First-principles data

Hf substituting for W (site 2 of 2) in Ti3Nb2W2N7 (P3m1) (25% Hf) was studied in HSE03, where its density of states within about 0.4 eV of the Fermi energy equals 0.364 states/eV per atom.